DFT results

[r2SCAN+rVV10] Sb adatom on free-standing O-doped 1H-WSe₂ monolayer (one upper-face Se replaced by O), at the first-order saddle point of the penetration path: energy cost of deforming the sheet = 6.85 eV
[B3LYP-D4/C-PCM] acid hydrolysis of the Hf–O bond in the HfO₂ cluster model Hf(OH)₃-OHf(OH)₃ by aqueous H₃O⁺, 1 further explicit water, etchant at 1 mol/L, hydrolysis (remark: this method missed its lab check; the metal has fewer neighbors than in many solids, so may react far more easily than its film; the metal may hold too few waters; with so few waters the separated reactants lie too high, so the etchant seems too reactive; ωB97M-V's barriers on metals are below measured ones; forms with a further bridge, which can be much lower, were left out): rise in G at 25 °C evaluated between the same two points as the ωB97M-V barrier = 45.4 kJ/mol
[harmonic transition-state theory on optB88-vdW//rev-vdW-DF2] bond-breaking step that turns adsorbed CH₃N into adsorbed CH₃ plus nitrogen adatom on Co/Si-terminated CoSi₂(110) (remark: the same calculation in rev-vdW-DF2 missed its lab check on barriers): log10 kf(200 °C) in s⁻¹ = -10.3, log10 kf(300 °C) in s⁻¹ = -6.2, log10 kf(400 °C) in s⁻¹ = -3.4, log10 of the reverse reaction rate per site in s⁻¹ at unit coverages and 300 °C = -2.1
[ωB97X-D3(BJ)] gaseous Sr(allyl)⁻, singlet, anion of: (allyl)strontium: zero-point vibrational energy (ZPVE) = 1.837 eV